O at a (11-22)[1-100] STGB in hcp Ru, solute in interstitial positions, 1.06 per nm² of boundary area
functional: r2SCAN
d_min(O-Ru): 1.96 Å
net atomic charge of the O solute from Bader analysis: -1.03 e
increase in normal expansion over the pure, solute-free grain boundary: 0.05 Å